Calculated properties

Calculations on Cu2HgSnS4 (I-4) with PET-MAD-S 1.6 (machine-learned potential) yield a formation energy of -0.40 eV per atom. Calculations on Y3Ni4Zn2 (C2/m) with vdW-DF2 (remark: doubtful: it includes the strain energy of another functional's geometry) yield a formation energy of -0.41 eV per atom. With r²SCAN, we obtain for ordered AgIn0.5Ga0.5Se2 (P-3m1) a formation energy of -0.37 eV per atom. With r²SCAN+SOC, we obtain for zinc blende PoZn a formation energy of -0.21 eV per atom. Calculations on ordered Sn0.5Si0.5As (I-42d) with PBEsol yield a formation energy of 0.10 eV per atom. With RPA@r²SCAN, we obtain for the Mo-Ni compound MoNi3 (Pm-3n) a formation energy of 0.02 eV per atom. With PET-OMat-S (machine-learned potential), we obtain for the Sc-Rh-Au compound Sc5RhAu4 (P4/mmm) a formation energy of -0.85 eV per atom. Calculations on the Ta-Nb-Ir compound Ta2Nb2Ir5 (Immm) with SCAN+rVV10 (remark: doubtful: it includes the strain energy of another functional's geometry) yield a formation energy of -0.65 eV per atom. With MACE-MPA-0 (machine-learned potential), we obtain for the silver chromium tin sulfide Ag2Cr2SnS6 (C2) a formation energy of -0.46 eV per atom. With WC, we obtain for the lithium technetium fluoride Li2TcF6 (P-3m1) a formation energy of -2.40 eV per atom. Calculations on the potassium sodium phosphide KNa2P (R3m) with PET-MAD-S 1.6 (machine-learned potential) yield a formation energy of -0.38 eV per atom. With LDA, we obtain for AlAs3Ga5Sb3 (P3m1) (remark: doubtful: it includes the strain energy of another functional's geometry) a formation energy of -0.19 eV per atom. Calculations on the yttrium zirconium nitride YZr3N4 (P63/mmc) with PBEsol yield a formation energy of -1.91 eV per atom. With LDA, we obtain for SnSTe (R-3m) a formation energy of -0.24 eV per atom. With PBEsol, we obtain for the Co-Ni-Ag compound CoNiAg (P3m1) a formation energy of 0.28 eV per atom. With WC, we obtain for MoNb2C (Cmcm) (remark: doubtful: it includes the strain energy of another functional's geometry) a formation energy of -0.06 eV per atom. With r²SCAN, we obtain for SrCo3V4O12 (Im-3) a formation energy of -2.28 eV per atom. Calculations on ordered Ba0.5Sr0.5HfO3 (I-42m) with PBEsol (remark: doubtful) yield a formation energy of -3.40 eV per atom. Calculations on the yttrium indium titanium oxide YInTi2O7 (Imma) with BLYP (remark: doubtful: it includes the strain energy of another functional's geometry) yield a formation energy of -2.96 eV per atom. Calculations on the sodium titanium tungsten nitride Na2TiWN4 (I-4) with MS-PBEl yield a formation energy of -0.71 eV per atom. With RPA@r²SCAN, we obtain for the tantalum germanide Ta2Ge3 (C2/m) a formation energy of -0.11 eV per atom. With LAK, we obtain for Mg2Hg2STe3 (P3m1) (remark: doubtful: it includes the strain energy of another functional's geometry) a formation energy of -0.51 eV per atom. With optB88-vdW, we obtain for the Ru-Al compound RuAl2 (Cmcm) a formation energy of -0.59 eV per atom. Calculations on ordered Mo0.5W2.5Ta (Pm) with r²SCAN+SOC (remark: doubtful: it includes the strain energy of another functional's geometry) yield a formation energy of -0.08 eV per atom.